vanadium(IV) telluride in Pa-3, cubic was studied in PBEsol+DMFT, where its largest lasting moment of a d shell in the paramagnet equals 3.085 μB and its largest instantaneous moment of a d shell equals 3.272 μB.
Within MACE-MPA-0 (machine-learned potential), Li2ZnSnS4 in P-42c, tetragonal is found to have a formation energy of -0.91 eV/atom.
Within mTASK, ordered Cd0.5Hg0.5BeTe2 in I-42m, tetragonal is found to have a calculated band gap of 1.54 eV.
Within PBEsol, Rh2CoNiAl4 in P4/mmm, tetragonal is found to have a calculated band gap of 0.00 eV.